Calculated properties

crystal	space group	method	remark	energy of mixing from In5Sb3S3 and In5P3S3 in the Pmm2 structure [meV/atom]
In5Sb2PS3	Pmm2, no. 25	sX-LDA	doubtful: it includes the strain energy of another functional's geometry	14.88